Computed values

orthorhombic BaCaAg4Si4 (space group Cmmm); HSE06 hybrid DFT; calculated Eg 0.0 eV
TlTaF6 (space group Fm-3m); r2SCAN meta-GGA; mean electronic dielectric constant ε∞ 1.905; long-wavelength index of refraction (isotropic average) 1.380; ne − no 0.000